{"formula": "F interstitial at the Σ3 (111)[1-10] symmetric tilt grain boundary in CsCl-type RuAl", "case": "lowest-energy interstitial site, one solute atom per 0.62 nm²", "xc": "r2SCAN", "remark": "not checked against measurements", "segregation energy from an interstitial site in bulk RuAl (negative if bound) [eV]": -2.42}